DFT results

W in the Σ = 5 (310) symmetric tilt boundary of fcc Ir, tilt axis [001] (sitting substitutionally on Ir positions, solute excess counted as 4.28 solute atoms per nm²) was studied in r2SCAN, where its minimum W-Ir distance equals 2.62 Å, its Bader-analysis charge state of the tungsten solute (negative = electrons gained) equals 1.40 e and its normal expansion relative to the clean grain boundary equals 0.02 Å.